According to HSE06 hybrid DFT, RbICl2 (space group R-3m) has a calculated VBM–CBM gap of 3.34 eV.